* amorphous InGaZnO4 (a-InGaZnO4), O atom (bonded to 2 In, 1 Ga and 1 Zn; 3.77 Å from the defect) at an O vacancy holding one H (charge +1; as H on metal; the missing O was bonded to 1 In, 1 Ga and 1 Zn; nearest metals In at 1.9 Å, Ga at 2.3 Å, Zn at 2.4 Å, In at 2.8 Å and In at 3.4 Å): DFT (r2SCAN) (remark: such values missed their lab check; a learned potential made the glass) ¹⁷O quadrupolar coupling constant C_Q -2.00 MHz, asymmetry parameter η of the electric field gradient tensor 0.77
* wz-GaN with a cation-site Gd concentration of 16.7%, (0001) film at -1% biaxial strain, one quasi-random Ga40Gd8N48 cell, uniform polarization reversal through the layered hexagonal structure: DFT-PBEsol (remark: the same calculation in r2SCAN+rVV10 missed its lab check; real films switch at far lower fields) intrinsic switching field from the maximum slope of the energy path, forward 39.2 MV/cm, intrinsic coercive field for backward switching, from the steepest slope of the energy path 38.3 MV/cm
* amorphous SiO2 (OH/Si = 1/6, modeled as Si36O75H6), reaction Si-O + HF → Si-F + H-O of one molecule with one Si-O bond, at one 1.62 Å bond picked as typical, with the attacked Si bonded to 4 O, and the leaving O to 2 Si at an angle of 142° to the bond: rev-vdW-DF2 on r2SCAN+rVV10 geometries (remark: not checked against measurements; the glass is a bond-switching model) ΔE(free molecule + empty glass → pre-reaction complex) -0.51 eV
* gaseous Zr(OtBu)4, name: tetrakis(tert-butoxo)zirconium: r2SCAN-D4//ωB97X-D3(BJ) (remark: not checked against measurements; the ion is at best metastable) EA_adiab -0.32 eV, VDE (anion) 1.29 eV
* layered hexagonal (held flat) GaN with Si on 6.25% of the cation sites and compensating vacancies on 2.08% of the cation sites, stress-free, one quasi-random Ga44Si3N48 cell: DFT-PBEsol (remark: not checked against measurements) lattice parameter a 3.285 Å, c lattice parameter 4.716 Å
* wz-GaN with a cation-site In concentration of 16.7%, (0001) film at +1% biaxial strain, one quasi-random Ga40In8N48 cell: HSE06 on r2SCAN+rVV10 geometries (remark: this method missed its lab check) calculated band gap E_g (counting any defect levels) 2.6 eV
* β-carborundum, Ar interstitial defect: hybrid DFT (HSE06) (remark: the carriers may be the host's own; a lower state may be missing; this method missed its lab check on levels) full width at half maximum of the emission band at room temperature for hole capture at charge +1 0.39 eV
* amorphous Al2O3 surface at a coverage of 7.2 OH per nm², surface O atom (bonded to H and Al, and to S of the adsorbate; 0.5 Å below the adsorbate-free surface's top heavy atom) beside adsorbed atomic S, coverage 0.90 per nm²: HSE06 ΔSCF on r2SCAN+rVV10 geometries (remark: its lab check passed, but had no case like this; one small patch, and a learned potential made the glass; the surface is metastable, as it has a lower form; at best metastable, as a reacted form is lower) oxygen 1s ionisation energy referred to the adsorbate-free surface's vacuum level after calibration against a single measured line 538.69 eV, oxygen 1s core-electron binding energy shift (ΔCEBE) from the same level in the substrate 2.70 eV
* wz-ZnO with a cation-site Cd concentration of 25%, (0001) film at +2% biaxial strain, one quasi-random Zn36Cd12O48 cell: r2SCAN+rVV10 (Z*_11 + Z*_22)/2 of Zn, mean, with axis 3 along c 2.17 e, Z*_33(Zn), mean, with axis 3 along c 2.14 e, (Z*_11 + Z*_22)/2 of Cd, mean, with axis 3 along c 2.24 e, Z*_33(Cd), mean, with axis 3 along c 2.27 e, (Z*_11 + Z*_22)/2 of O, mean, with axis 3 along c -2.19 e, Z*_33(O), mean, with axis 3 along c -2.17 e
* AlCl3 on the rutile GeO2 (110) surface, bare, coverage 0.93 per nm², intact: RPBE-D3//r2SCAN+rVV10 (remark: not checked against measurements; depends on the slab's thickness) adsorption energy with respect to 1/2 Al2Cl6(g) -1.43 eV
* a-SiO2 with a surface OH coverage of 4.1 per nm², reaction O-H* + MoO2Cl2 → O-MoO2Cl* + HCl at a full inhibitor layer of butyltrihydroxysilane (bound by Si(nBu)(OH)3 + H* → SiC4H11O2* + H2O; 2.8 per nm²), 1.45 nm² cell, gas at 10 Pa: transition-state theory on optB88-vdW//r2SCAN+rVV10 (remark: not checked against measurements; an unconfirmed saddle; one patch of a glass that a learned potential made; the slab has a lower form; with estimated vibrations) log10(k/s⁻¹) from the adsorbed state at 400 °C 3.1
* H_fcc/Ru(0001) at θ_H = 1, C atom (bonded to H, C and N; one of 2 alike) of intact adsorbed 1,3-dimethylimidazol-2-ylidene, coverage 0.99 per nm²: r2SCAN ΔSCF on r2SCAN+rVV10 geometries (remark: not checked against measurements; at best metastable, as a reacted form is lower; the hole is probably overscreened in this small cell; a charge-transfer final state, so the main line may lie higher) core-level C 1s binding-energy shift (relative to C bonded to H, C and N in gaseous IMe, after adding the adsorbate-free surface's work function) 0.07 eV, final-state (screening) part of the C 1s shift (relative to C bonded to H, C and N in gaseous IMe, after adding the adsorbate-free surface's work function) -1.79 eV
* Ga-Zn-O in the amorphous phase (Ga:Zn at. ratio 5:1), Ga atom (neighbours O at 1.91, 1.95, 2.03 and 2.16 Å; nearest metal Ga at 2.86 Å; 2.02 Å from the defect) with the most spin in its sphere at an O vacancy (charge +1; the missing O was bonded to 2 Ga and 2 Zn; nearest metals Ga at 2.0 Å, Ga at 2.1 Å, Zn at 2.5 Å, Zn at 2.7 Å and Ga at 3.1 Å): DFT (r2SCAN) (remark: a learned potential made the glass; this form is never the stable one in HSE06) s contribution to the local spin moment in the PAW sphere 0.193 electrons, p-projected spin density integrated over the atomic PAW sphere 0.081 electrons, spin-up minus spin-down d occupation in the atom's PAW sphere -0.004 electrons
* reaction 2 Al(CH3CH(CH2)CH3)3(g) + NiCp(NO)(g) → NiAl(s) + AlCp(g) + 6 CH3C(CH2)CH3(g) + 3 H2(g) + NO(g): r2SCAN+rVV10//rev-vdW-DF2 (remark: this method missed its lab check, putting depositions too far uphill) electronic reaction energy ΔE_r 5.15 eV, Gibbs free energy change at 200 °C for gaseous reactants and products each at 1 bar -1.44 eV, Gibbs free energy change at 300 °C for gaseous reactants and products each at 1 bar -2.62 eV, Gibbs free energy change at 400 °C for gaseous reactants and products each at 1 bar -3.80 eV
* amorphous HfO2 with 6.7 OH per nm², reaction O-[C3H9Si]* + HfI4 → O-HfI3* + [C3H9Si]I at a full inhibitor layer of (dimethylamino)trimethylsilane (bound by SiMe3(NMe2) + H* → SiC3H9* + C2H7N; 2.5 per nm²), 1.19 nm² cell, gas at 10 Pa: transition-state theory on HSE06-D3(BJ)//r2SCAN+rVV10 (remark: not checked against measurements; from a constrained structure, not a true saddle; one patch of a glass that a learned potential made; with estimated vibrations) Arrhenius activation energy for reaction from the adsorbed state (250 °C) 0.99 eV, log10(k/s⁻¹) from the adsorbed state at 250 °C 3.6, log10 of the probability of reaction per gas-surface collision at 250 °C -0.3
* SiCl4 adsorbed on fluorinated wurtzite ZnO(0001), with 5.6 bridging F per nm², coverage 0.92 per nm², reacted: split into SiCl3 (on F) and Cl (on Zn), 1 Si-Cl bond opened: RPBE-D3//r2SCAN+rVV10 (remark: not checked against measurements; the slab has an unscreened polarization field; other products may be lower) reactive adsorption energy from the gas (negative if exothermic) -1.61 eV
* amorphous phase of In-Ga-Zn-O with 2:2:1 cation stoichiometry, Zn atom (bonded to 4 O at 1.91 to 2.13 Å), defect-free, quenched sample 5: LAK on r2SCAN geometries (remark: such values missed their lab check; a learned potential made the glass) ⁶⁷Zn C_Q -20.8 MHz
* the reaction WO(OH)* + H* → WO* + H2O* on W(110): harmonic transition-state theory on r2SCAN+rVV10//rev-vdW-DF2 (remark: the same calculation in rev-vdW-DF2 missed its lab check on barriers; the saddle is only one stage's, and another may be higher; DFT didn't follow the whole path) log10 of the forward reaction rate per site in s⁻¹ at unit coverages and 200 °C -15.3, log10 of the forward reaction rate per site in s⁻¹ at unit coverages and 300 °C -10.1, log10 of the forward reaction rate per site in s⁻¹ at unit coverages and 400 °C -6.5, log₁₀(k_−1/s⁻¹), reverse step, per site with θ = 1 for each reacting adsorbate, T = 300 °C 9.7
* orthorhombic Ge1 Pd1 Ti1 (space group Pnma), r2SCAN structure, axes b < a < c: PBEsol + Boltzmann transport with a constant mean free path (remark: the same calculation in r2SCAN missed its lab check) ordinary low-field Hall coefficient R_H for B ∥ a at 295 K (negative for electrons) -15.5 ×10⁻¹⁰ m³/C, initial slope dρ_H/dB of the ordinary Hall resistivity for B ∥ b at 295 K (negative if electron-like) 84.8 ×10⁻¹⁰ m³/C, ordinary Hall coefficient R_0 in the low-field limit (T = 295 K, H ∥ c, negative for electrons) 34.7 ×10⁻¹⁰ m³/C, ordinary R_H at 295 K (low-field limit, directional average, negative if electron-like) 34.7 ×10⁻¹⁰ m³/C
* gas-phase dissociation SH(OiPr)⁺ → S(OiPr)⁺ + H: ωB97M-V//ωB97X-D3(BJ) (remark: not checked against measurements; the ion is at best metastable) energy change on dissociation at 0 K 3.16 eV
* gas-phase reaction Ir(hfac)(CO)2 → Ir(CO)2 + hfac, hfac: hexafluoroacetylacetonato: PBE0-D3(BJ) (remark: not checked against measurements; spin-orbit coupling is treated only roughly) bond dissociation enthalpy, ΔH_298 449.9 kJ/mol, entropy of reaction, ΔS_rxn (T = 298 K, P = 1 bar) 215 J/(mol K)
* gaseous Sn(tBu)(NMe2), name: (tert-butyl)(dimethylamido)tin: binary-encounter-Bethe (BEB) theory on Hartree-Fock orbitals with an ωB97M-V threshold (remark: not checked against measurements) total cross section for ionization by electron impact at 50 eV 21.9 Å², total cross section for ionization by electron impact at 70 eV 22.9 Å², total cross section for ionization by electron impact at 100 eV 22.0 Å², total cross section for ionization by electron impact at 200 eV 17.1 Å², total cross section for ionization by electron impact at 500 eV 9.85 Å², total cross section for ionization by electron impact at 1000 eV 5.93 Å²
* vapor-phase H2O addition to WOF4 producing W(OH)2F4: PBE0-D3(BJ)//ωB97X-D3(BJ) (ωB97X-V for some structures) (remark: not checked against measurements) activation enthalpy ΔH‡ at 298 K for the singlet pathway from isolated reactants 60.6 kJ/mol
* Si-doped, O-deficient polar orthorhombic Pca2_1 HfO2 with Si on 6.25% of cation sites and uncompensated vacancies on 1.56% of O sites, stress-free, one quasi-random Hf30Si2O63 cell, uniform polarization reversal with oxygen crossing the cation planes, through Pbcm: DFT (LDA) (remark: the same calculation in r2SCAN+rVV10 missed its lab check; real films switch at far lower fields) intrinsic switching field from the maximum slope of the energy path, forward 23.5 MV/cm, intrinsic coercive field for backward switching, from the steepest slope of the energy path 18.7 MV/cm
* gaseous Ta(OMe)5⁻, doublet, anion of: pentamethoxotantalum: ωB97X-D3(BJ) (remark: the ion is at best metastable) zero-point vibrational energy 5.617 eV
* gaseous GeHMe2, name: hydridodimethylgermanium: binary-encounter-Bethe (BEB) theory on Hartree-Fock orbitals with an ωB97M-V threshold (remark: not checked against measurements) total cross section for ionization by electron impact at 50 eV 9.82 Å², total cross section for ionization by electron impact at 70 eV 10.1 Å², total cross section for ionization by electron impact at 100 eV 9.51 Å², total cross section for ionization by electron impact at 200 eV 7.22 Å², total cross section for ionization by electron impact at 500 eV 4.09 Å², total cross section for ionization by electron impact at 1000 eV 2.44 Å²
* hydroxylated rutile SnO2(110), with 4.7 terminal OH and 4.7 bridging OH per nm², after adsorbing 1.6 HF per nm², reaction HF(g) → HF(surface, split or whole), 1.29 nm² cell: rev-vdW-DF2//r2SCAN+rVV10 (remark: not checked against measurements; sensitive to the slab's thickness) average ΔE of reaction over the coverage range from zero to the present coverage -0.87 eV, mean energy change of the reaction on going from 0.8 nm⁻² to this coverage -0.95 eV
* reaction MoO(Cp)* → Mo(Cp)* + O* on Mo(111): optB88-vdW//rev-vdW-DF2 (remark: this method puts whole depositions too far uphill) reaction energy with each species adsorbed separately -0.34 eV
* CH2COH adsorbed on the Rh(111) surface: rev-vdW-DF2 nearest surface Rh distance from adsorbate C 2.07 Å, internal C-H bond length of the adsorbate 1.10 Å, d_C–C of the adsorbed species 1.48 Å, internal C-O bond length of the adsorbate 1.36 Å, internal O-H bond length of the adsorbate 0.99 Å
* third transition state of NH3 attack on the silicon nitride model cluster Si(NH2)2F-NHSiH3 in aqueous solution (Si–N cleavage pathway), 3 further explicit waters, etchant at 1 mol/L, associative path; at this point: Si-N forms: B3LYP-D4/C-PCM length of the Si–N bond to the leaving group 1.758 Å, modulus of the imaginary frequency ω_i 109 cm⁻¹, r(Si–N, forming) 2.715 Å, angle of the bond being formed to the leaving-group bond 79 degrees
* cubic Al (aluminium) (space group Fm-3m), (111) cleavage through a layer of substitutional Ti on Al sites, 3.63 Ti per nm² or 1 per 4 primitive cells of the plane, neutral cell, cut between atomic planes 2.30 Å apart: DFT (r2SCAN) largest local moment μ_max for a cleavage gap opened by 2.2 Å without relaxation 0.61 μ_B, maximum atomic moment m_max in the large-separation limit of rigid cleavage 0.65 μ_B
* the gas-phase dissociative electron attachment e⁻ + GeF4(SMe2) → GeF3(SMe2)⁻ (as loosely held pieces) + F: B2GP-PLYP-D3(BJ)//ωB97X-D3(BJ) (remark: not checked against measurements) 0 K thermochemical threshold energy 1.61 eV